{"formula": "ScInS2", "sg": "R3m", "xc": "r2SCAN + spin-orbit coupling", "remark": "The undoped crystal's own electrons and holes change the coefficient by 10 μV/K or more up to 10¹⁸ per cm³ at 600 K and up to 10¹⁹ at 900 K, and the second set's often at heavier doping and lower temperature too. Those values hang on the gap, and on giving electrons and holes the same relaxation time. r2SCAN usually makes a gap too narrow. HSE06 gives these bands a gap of 0.88 eV", "undoped Seebeck coefficient at 300 K [μV/K]": 31, "undoped Seebeck coefficient at 600 K [μV/K]": 21, "undoped Seebeck coefficient at 900 K [μV/K]": 32}
{"formula": "monoclinic ZnGeO3 (zinc metagermanate)", "sg": "C2/c", "xc": "r²SCAN", "average ħω_LO [meV]": 60}
{"formula": "tetragonal GeSi2As4", "sg": "I-42m", "case": "at 300 K", "xc": "r²SCAN", "κL along a [W/m·K]": 16, "lattice thermal conductivity along the b axis [W/m·K]": 16, "lattice thermal conductivity along the c axis [W/m·K]": 14}
{"formula": "orthorhombic W3O8", "sg": "Pbam", "xc": "r2SCAN+U", "root-mean-square displacement of W along one axis at 298 K [Å]": 0.056, "root-mean-square displacement of O along one axis at 298 K [Å]": 0.080}